DFT results

In4Ge4Si4AsP3 (space group Cm) by r2SCAN+rVV10 (remark: without LO-TO splitting) => highest optical phonon frequency at Γ 456 cm⁻¹